Task: estimate the PBEsol result for Ir/V(110), single adatom at a close-packed step.
Answer: distance to the nearest V atom at the step's foot 2.30 Å, QTAIM charge at the foot of the step -1.29 e and magnitude of the Hirshfeld spin moment at the step's foot 0.00 Bohr magnetons